At the HSE06 on r²SCAN geometries level, an O atom (neighbours Ga at 1.82 Å (which has 4 O), Ga at 1.88 Å (4 O), Zn at 1.96 Å (3 O); 2.97 Å from the defect) at an O vacancy (charge 0; the missing O was bonded to 1 In and 2 Zn; nearest metals Zn at 1.8 Å, In at 1.8 Å, Zn at 1.8 Å, In at 3.4 Å and In at 3.4 Å) in a-InGaZnO (In:Ga:Zn = 1:3:2) (remark: such values missed their lab check; a learned potential made the glass) shows a quadrupole coupling C_Q of ¹⁷O of 6.33 MHz and a field-gradient asymmetry η of 0.35.

According to r²SCAN+rVV10, the reaction Ta-N-H* + TaCl5 → Ta-N-TaCl4* + HCl (next cycle's ligand exchange; following N-H* + TaCl5 → N-TaCl4* + HCl and then N-TaCl4* + NH3 → N-TaCl3(NH2)* + HCl and then N-TaCl3(NH2)* + NH3 → N-TaCl2(NH2)2* + HCl and then N-TaCl2(NH2)2* + NH3 → N-TaCl(NH2)3* + HCl and then N-TaCl(NH2)3* + NH3 → N-Ta(NH2)4* + HCl; the grafted Ta is bonded to one NH of the surface) on NH$_2$/NH-terminated β-Si$_3$N$_4$(0001) (6.0 and 6.0 nm⁻², respectively) (1.50 nm² cell) (remark: this method missed its lab check on barriers; a lower path may exist; the saddle may be that of another motion) has an activation barrier (from the adsorbed state) of 0.71 eV, a transition-state energy (relative to the separated reactants) of -1.42 eV, a reverse barrier (from an intermediate) of 0.29 eV and an overall barrier (largest rise from any state to a later one, desorption included) of 1.12 eV.

According to r²SCAN+rVV10, the band of the rock of CH3 bonded to Al (the higher in wavenumber of 2 such; 3 modes per cell) at the reacting site after the step O-SiMe3* + [AlMe2(OiPr)]2 → O-Al2Me3(OiPr)2* + SiMe4 (earlier: SiMe3(NMe2) binds at O-H and loses NMe2 as HNMe2) on α-cristobalite SiO$_2$(101) surface with 4.9 single silanol groups per nm² (1.6 nm² cell) (remark: such values missed their lab check in r2SCAN+rVV10; the product may have lower forms; less sure, as it couples to atoms that were held) has a harmonic wavenumber of the band's lowest mode of 717 cm-1, a harmonic wavenumber of the band's highest mode of 751 cm-1, a harmonic wavenumber (as seen by a field normal to the surface) of 747 cm-1 and a harmonic wavenumber (as seen by a field parallel to the surface) of 730 cm-1.

According to rev-vdW-DF2, the reaction Si2Cl6* → 2 SiCl3* on Si-terminated PtSi(011) (axes b < a < c) precovered with 5.7 Cl per nm² (1.58 nm² cell) (remark: the layer rearranges into a higher form than its reference, and a lower one may exist; a lower path, on which other bonds change too, may exist) has a Si-Si distance in the transition state (breaking bond) of 2.97 Å, a magnitude of the transition state's imaginary frequency (rigid slab) of 62 cm-1, a net Bader charge on the adsorbate in the transition state of -0.42 e and a zero-point correction to the forward barrier of -0.04 eV.

According to CCSD(T)//ωB97X-D3(BJ), the gas-phase dissociation CrCp(NH2) → CrCp + NH2 (remark: not checked against measurements) has a bond dissociation energy at 0 K of 3.95 eV.

According to rev-vdW-DF2, adsorbed SiHI$_2$ on the mixed Ru/Si-terminated (110) surface of CsCl-type RuSi with a precoverage of 12.3 F atoms per nm² (0.97 nm² cell) (remark: the surface itself rearranges; the layer rearranges into a lower form than its reference; the layer has a lower arrangement that the search missed; may include a further rebuilding of the surface) has a Si-H bond length within the adsorbate of 1.66 Å.

According to r²SCAN+rVV10, a surface W atom (bonded to 2 O, H and 10 W; 1.2 Å below the adsorbate-free surface's top heavy atom) beside the adsorbed product of the step H2O → OH* + H* (H2O dissociates at a bond to H) on W(110) with one threefold-site O atom per two top-layer W atoms (2×1 periodicity) (coverage 0.88 per nm²) (remark: the product may have lower forms) has a shortest bond length W-O of 2.03 Å, a longest bond length W-O of 2.08 Å, a bond length W-H of 2.19 Å, a shortest bond length W-W of 2.66 Å and a longest bond length W-W of 3.19 Å.

At the PBE0-D3(BJ)/SMD//B3LYP-D4 level, HF-induced splitting of SnF$_3$-OSn(OH)$_3$ (SnO$_2$ model cluster) at its Sn–O bond with H$_3$O⁺ as co-reactant under aqueous conditions (3 further explicit waters, etchant at 1 mol/L, its parts already together, a path on which the metal first binds the new group) (remark: this method missed its lab check; the change with temperature is unreliable; the metal has fewer neighbors than in many solids, so may react far more easily than its film; the metal may hold too few waters; ωB97M-V's barriers on metals are below measured ones; forms with a further bridge, which can be much lower, were left out) shows a log10 of the Eyring rate per bond in s⁻¹ (80 °C, 1 mol/L of preassociated etchant) of 2.8.